r2SCAN run on Ta4AsS (P4mm) finished: bulk modulus = 115 GPa
r2SCAN+rVV10 run on CsGa₃Te₃Zr₃ (Immm) finished: total magnetic moment per atom = 0.0 μB per atom
r2SCAN+U (on a learned potential's structures, which DFT didn't relax again where its forces were small, with any size correction from that potential's own relaxations) run on FeLiO₄V (Pnma), ion: Fe, by: vacancy, directions: 1 finished: diffusion barrier of iron vacancies along the easiest route = 1.37 eV
r2SCAN run on Al₂CuLi₆ (R-3m), (21-31) facet finished: surface formation energy = 0.8 J/m²
HSE06 run on AgTaF8 (Pbcn) finished: theoretical minimum vertical gap between the valence and conduction bands = 2.87 eV, theoretical band gap with SOC = 2.88 eV
derived from HSE06, and from the study of doping limits (r2SCAN+rVV10, against HSE06's band edges) run on Al₅BeCu₄LiMg₉Te₂₀ (I-4) finished: separation of the n-type and p-type Fermi-level pinning energies = 0.62 eV
HSE06 run on InK₉N₆₀Rb₁₀ (P1) finished: theoretical band gap with SOC = 4.41 eV
r2SCAN+rVV10 run on Al₅Ga₂Li₄Ru₆ (I4/mmm) finished: bulk modulus = 65 GPa
r2SCAN+rVV10 run on SrIn2(P2S6)2 (P2) finished: total magnetic moment per atom = 0.0 μB per atom
r2SCAN run on AsAuBGe₃₀Ni₂₅Pt₅Rh (Pm), (001) facet, no spin finished: surface formation energy = 1.3 J/m²
r2SCAN+rVV10 run on La₅RhTe₄ (P4/nmm) finished: modulus of rigidity = 26 GPa, elastic modulus (E) = 68 GPa
r2SCAN run on Hf3W3N (Fd-3m) finished: heat of formation = -0.6 eV/atom
r2SCAN run on Mg2Ti6C7 (Fm-3m) finished: V/N = 11 Å³/atom
r2SCAN run on BeS (Cc) finished: V/N = 15 Å³/atom
DD-RSH-CAM, as a correction to r2SCAN run on Al₂Te₃ (I-42d), (001) facet finished: DD-RSH-CAM ionization energy (IE) of the lowest-energy facet = 7.19 eV, DD-RSH-CAM electron affinity = 2.33 eV
r2SCAN run on Ga₂GeLi₂O₈Ti (R3) finished: total magnetic moment per atom = 0.0 μB per atom
r2SCAN run on La₅O₁₂Ti₂ (C2/m) finished: bulk modulus = 136 GPa
r2SCAN+U+rVV10 run on CsCu₅O₃ (R-3m), (0001) facet (remark: may be polar) finished: surface formation energy = 0.8 J/m²
r2SCAN run on CuPt₂Rh (P4/mmm) finished: total magnetic moment per atom = 0.5 μB per atom
the study of adsorption in HSE06 (starting from r2SCAN+rVV10's structures) run on NaAgNi2V2O8 (P21/m), (20-1) surface finished: CO adsorption energy (HSE06) = -0.42 eV
r2SCAN run on BC₁₃Cs₂Ni₃Te₄ (P-6) finished: area fraction of the dominant facet family in the Wulff shape = 86 %, flatness of the Wulff construction = 14.96, Wulff shape elongation = 1, sphericity of the Wulff shape = 0.36
r2SCAN run on CLa₅Sb₃ (P6₃/mcm), (10-10) facet finished: surface formation energy = 0.8 J/m²
G0W0 from r2SCAN run on As₄CdMg₃Zn₂ (P4₂mc), start: r²SCAN, carriers: electrons finished: me* (G0W0, lightest direction) = 0.08 m0, electron effective mass m* from one-shot GW along the axis of largest mass = 0.10 m0, assured m*_DOS,e (G₀W₀) = 0.08 m0, electron Fermi-surface complexity factor from one-shot GW = 0.9, assured Nv*K* for electrons from one-shot GW = 0.9
r2SCAN run on Zr11N12 (P-3m1) finished: bulk modulus = 241 GPa
r2SCAN+U run on BaO₈P₂V (C2/m) finished: D_calc = 3.86 g/cm³, formation energy ΔEcp relative to the most competing phases = -33 meV atom⁻¹
r2SCAN run on C₃N₄Ti₆V₂ (I4/mmm), dilute limit of Cu doping finished: enthalpy of solution of Cu = 2.64 eV, heat of solution of copper at its solubility limit = 2.64 eV, misfit volume of Cu = -0.1 Å3, ΔH_sol(saturation) − ΔH_sol(elemental reference) = 0.00 eV
PBEsol run on Na8Ag3Cd (P422) finished: heat of formation = 0.0 eV/atom
r2SCAN run on AcNi2As2 (Imm2), (301) surface, no spin finished: surface formation energy = 1.0 J/m²
r2SCAN run on Cd₂GaGe₂InN₆ (P2₁) finished: high-frequency dielectric constant ε∞ (r2SCAN) = 6.43
r2SCAN+rVV10 run on In₄SeSiTe₃ (Pa-3) finished: surface energy weighted by Wulff facet area fractions = 0.60 J/m², flatness of the Wulff construction = 1, Wulff shape elongation = 1, sphericity of the Wulff shape = 0.96, formation energy of a 5 nm nanoparticle = -0.237 eV/atom
HSE06 run on MgAu2I4 (P2/m) finished: theoretical minimum vertical gap between the valence and conduction bands = 3.44 eV
r2SCAN run on Cs₆Cu₃FeS₈Se₄Ta₂ (Fddd) finished: D_calc = 4.34 g/cm³, formation energy ΔEcp relative to the most competing phases = 31 meV atom⁻¹, cohesive energy Ec = 4.06 eV/atom, DOS(EF) = 0.16 per eV per atom